Simulation summary

Formula; Case; Functional; Remark; Result
BHOH adsorbed on the Mo (321) facet; -; r2SCAN+rVV10//rev-vdW-DF2; the same calculation in rev-vdW-DF2 missed its lab check; formation energy (against BH3(g), H2O(g) and H2(g)) -3.53 eV
Rh(CH3C(O)CHC(CH2)O)(C2H4)2 adsorbed on Rh(111) precovered with 23.5 B per nm²; surface cell area 1.57 nm²; RPBE//rev-vdW-DF2; "the same calculation in rev-vdW-DF2 missed its lab check on clean surfaces; the surface itself rearranges; the layer rearranges into a lower form than its reference; the search may have missed a lower arrangement of the layer"; formation energy (against Rh(s), CH4(g), H2O(g) and H2(g)) 10.48 eV
Al(CH3CH(CH2)CH3)(CH3) adsorbate on a γ-TiAl(110) slab with a terminating Al layer; -; r2SCAN+rVV10//rev-vdW-DF2; "the same calculation in rev-vdW-DF2 missed its lab check; some starts fell apart, so it may be short-lived; the slab's lower magnetic state isn't used"; formation energy (against Al(s), CH4(g) and H2(g)) 2.37 eV
Cl on O's site in amorphous InGaZnO4 (cooled at 3 K/ps); at an O site originally bonded to Ga at 1.88 Å, Zn at 2.02 Å, Zn at 2.10 Å, In at 2.29 Å, Fermi level at the conduction band minimum, against ½Cl2 and ½O2; HSE06; "a learned potential made the glass; not checked against measurements; one site in one model; includes a lasting rearrangement of the glass"; "formation energy (charge +1) 1.69 eV; formation energy (charge -1) 3.59 eV"